Computed values

* α-Al2O3 (0001), clean surface, reaction Al* + B(CH3)3(g) → [1 B in Al's place]* + Al(CH3)3(g) at a top Al atom (originally bonded to 3 O), 1.37 nm^2 surface supercell: HSE06-D3(BJ)//r2SCAN+rVV10 (remark: not checked against measurements) reaction energy of the conversion 1.02 eV